Computed values

## rock-salt BaO (Fm-3m)
HSEsol results
highest phonon at Γ with LO-TO splitting: 418 cm⁻¹
LO phonon at Γ: 418 cm⁻¹
experiment: zone-centre LO phonon 425 cm⁻¹ (cubic)

## ZrSiS (P4/nmm, #129)
LAK results
remark: the same as without the splitting, since it is a metal in LAK
highest phonon at Γ with LO-TO splitting: 344 cm⁻¹

## LiH (Fm-3m)
revPBE results
highest phonon at Γ with LO-TO splitting: 1066 cm⁻¹
LO phonon at Γ: 1066 cm⁻¹
experiment: zone-centre LO phonon 140 meV

## hexagonal close-packed Mg
AM05 results
remark: the same as without the splitting, since it has no polar mode
highest phonon at Γ with LO-TO splitting: 256 cm⁻¹

## zinc blende GaN (F-43m, #216)
B3LYP results
highest phonon at Γ with LO-TO splitting: 730 cm⁻¹
LO phonon at Γ: 730 cm⁻¹
experiment: zone-centre LO phonon 742 cm⁻¹ (zincblende)

## B2 CsBr
DFT-PBE results
highest phonon at Γ with LO-TO splitting: 99.6 cm⁻¹
LO phonon at Γ: 99.6 cm⁻¹
experiment: zone-centre LO phonon 113 cm⁻¹ (CsCl type)

## Ti3AlC2 (P63/mmc)
r2SCANh results
remark: the same as without the splitting, since it is a metal in r²SCANh
highest phonon at Γ with LO-TO splitting: 684 cm⁻¹

## C (Fd-3m, #227)
DFT-HSE06 results
highest phonon at Γ with LO-TO splitting: 1372 cm⁻¹
experiment: zone-centre LO phonon 39.9 THz (diamond, 300 K, TO and LO degenerate at zone centre, Raman spectroscopy)

## Ti3GeC2 (P63/mmc)
MS2 results
remark: the same as without the splitting, since it is a metal in MS2
highest phonon at Γ with LO-TO splitting: 682 cm⁻¹

## rock salt NiO
r2SCAN+U results
remark: with HSE06's ε∞
highest phonon at Γ with LO-TO splitting: 593 cm⁻¹
LO phonon at Γ: 593 cm⁻¹
experiment: zone-centre LO phonon 580 cm⁻¹ (298 K, green NiO, infrared)

## AgAuTe4 (P2/c)
r2SCAN+D4 results
remark: the same as without the splitting, since it is a metal in r²SCAN+D4
highest phonon at Γ with LO-TO splitting: 172 cm⁻¹

## xenotime ErPO₄
B3LYP results
highest phonon at Γ with LO-TO splitting: 1182 cm⁻¹

## 1T-TiSe2 (P-3m1)
r2SCAN+D4 results
remark: the same as without the splitting, since it is a metal in r²SCAN+D4
highest phonon at Γ with LO-TO splitting: 301 cm⁻¹

## inverse spinel NiFe₂O₄ (Imma, #74)
revPBE results
remark: the same as without the splitting, since it is a metal in revPBE
highest phonon at Γ with LO-TO splitting: 584 cm⁻¹

## scheelite-type SrMoO₄ (I4₁/a, #88)
PBE0 results
highest phonon at Γ with LO-TO splitting: 943 cm⁻¹

## stibnite Sb₂S₃
r2SCAN+rVV10 results
highest phonon at Γ with LO-TO splitting: 345 cm⁻¹

## KPb2Cl5 (P21/c)
BLYP results
highest phonon at Γ with LO-TO splitting: 211 cm⁻¹

## calcite-type FeBO₃ (R-3c, #167)
DFT (LDA) results
remark: the same as without the splitting, since it is a metal in LDA
highest phonon at Γ with LO-TO splitting: 1239 cm⁻¹

## rock salt PbSe
HSEsol results
highest phonon at Γ with LO-TO splitting: 148 cm⁻¹
LO phonon at Γ: 148 cm⁻¹
experiment: zone-centre LO phonon 133 cm⁻¹ (NaCl type, 300 K)

## CsCl-type CsI
PBE+D3 results
highest phonon at Γ with LO-TO splitting: 86.7 cm⁻¹
LO phonon at Γ: 86.7 cm⁻¹
experiment: zone-centre LO phonon 85 cm⁻¹ (CsCl type, infrared reflectivity oscillator fit)

## 413 MAX phase AlTi₄N₃
revPBE results
remark: the same as without the splitting, since it is a metal in revPBE
highest phonon at Γ with LO-TO splitting: 584 cm⁻¹

## α-Sn (Fd-3m)
optB86b-vdW results
remark: the same as without the splitting, since it has no polar mode
highest phonon at Γ with LO-TO splitting: 177 cm⁻¹
experiment: zone-centre LO phonon 200 cm⁻¹ (298 K, semiconducting form)

## cubic BAs (F-43m)
DFT (LDA) results
highest phonon at Γ with LO-TO splitting: 705 cm⁻¹
LO phonon at Γ: 705 cm⁻¹
experiment: zone-centre LO phonon 714 cm⁻¹ (zinc blende, Raman scattering)

## zircon-type TbPO₄
r2SCAN0 results
highest phonon at Γ with LO-TO splitting: 1227 cm⁻¹